Simulation summary

According to DFT-r2SCAN, orthorhombic YRuO3 (100) (space group Pnma, #62) (t_film = 5.8 Å) has a magnetic moment per atom of 0.20 μ_B/atom.
At the HLE17 level, Y5Ru2O12 (space group C2/m) (remark: doubtful: differences from other cells or methods may come from unequal k-meshes, smearings or other settings) shows a largest single-site spin moment (m_max) of 1.800 Bohr magnetons.
According to AM05, orthorhombic Ba2Pt3 (space group Cmce, #64) has a density of electronic states g(E) within roughly 0.2 eV on either side of the Fermi level of 0.318 states/eV per atom.
According to mBEEF, monoclinic Mo2ReSnS8 (space group Cm, #8) has a density of electronic states g(E) within roughly 0.4 eV on either side of the Fermi level of 0.093 states/eV per atom.
At the SevenNet-l3i5 (machine-learned potential) level, orthorhombic CoPt2 (space group Cmcm, #63) shows an enthalpy of formation of -0.11 eV per atom.
At the HSEsol level, tetragonal ordered NiGa0.8Al0.2 (space group P4/mmm, #123) shows a calculated bandgap energy of 0.00 eV.
According to DFT-HSE06, tetragonal La5Ag4Cu (110) (space group P4/mmm, #123) (t_film = 10.4 Å) has a workfunction of 2.85 eV.
At the HISS+SOC level, the (10-10) surface of Rh2In2Sn (space group P-3m1) (11.5 Å film) (remark: doubtful: it includes the strain energy of another functional's geometry) shows a specific surface energy of 1.49 J m-2.